First-principles data

compound; system; theory; remark; 33 component of the piezoelectric stress tensor e [C m⁻²]; 31 component of the piezoelectric stress tensor e [C m⁻²]; 32 component of the piezoelectric stress tensor e [C m⁻²]; 15 component of the piezoelectric stress tensor e [C m⁻²]; 24 component of the piezoelectric stress tensor e [C m⁻²]
polar Pca2₁ ZrO2 with cation-site fractions of 6.25% La and 6.25% Nb; biaxially strained (-2%) (001) film, one Zr28La2Nb2O64 special quasi-random supercell, monodomain state, direction 1 the long axis and direction 3 the polar axis, with P measured from fluorite; r2SCAN meta-GGA; not checked against measurements; -1.04; -1.24; -1.84; -0.09; 1.00